Simulation summary

r²SCAN+rVV10//rev-vdW-DF2 run on reaction Mo(N(CH3)2)4* → Mo(N(CH3)2)3* + N(CH3)2* on Mo(110) precovered with 11.4 H per nm², slab area 1.75 × 10⁻¹⁴ cm² per cell (remark: the same calculation in rev-vdW-DF2 missed its lab check on clean surfaces' barriers) finished: energy barrier for the surface reaction from the adsorbed initial state = 0.19 eV, E_TS relative to the gas-phase reactant = -3.11 eV, transition-state destabilization relative to the clean surface, both energies referenced to the gas (positive = less stable) = 1.24 eV